Computed values

ZrTa (space group P4/nmm, no. 129) | HSE03 | density of states within about 0.2 eV of the Fermi level: 1.105 states/eV per atom | mean Fermi velocity: 4.088 10⁵ m/s | shear modulus (Hill average): 52.50 GPa | Young's modulus (Hill average): 137.9 GPa | elastic constant C11: 199.0 GPa | elastic constant C12: 84.77 GPa
YScPdAg (space group Amm2, no. 38) | PBEsol | volume: 20.8 Å³ per atom